Computed values

| Crystal | Symmetry | Method | Remark | Electron effective mass [mₑ] |
|---|---|---|---|---|
| MgRb$_2$STe$_2$Zn | Cm, monoclinic | TASK | doubtful | 0.44 |
| Y2NaAgS4 | Pm | DFT-r2SCAN | - | 0.78 |
| lithium gallium aluminum selenide (Li$_2$GaAlSe$_4$) | I-42m, tetragonal | DFT-HSE06 | - | 0.22 |
| As$_3$PSiSnZn$_2$ | P1, triclinic | DFT-r2SCAN | doubtful | 0.10 |
| indium tin fluoride (InSnF$_5$) | Immm, orthorhombic | DFT-PBEsol | - | 0.55 |
| AsInO$_8$SbY | I-4m2, tetragonal | DFT-PBEsol | - | 0.31 |
| YCa2SbO6 | R3 | r²SCAN+D3(BJ) | - | 0.49 |
| Mg2SeTe | P4/mmm | WC | - | 0.24 |